1. Ag4Pt4Bi intermetallic in I4/mmm: WC density of states within about 0.2 eV of the Fermi energy 0.528 states/eV per atom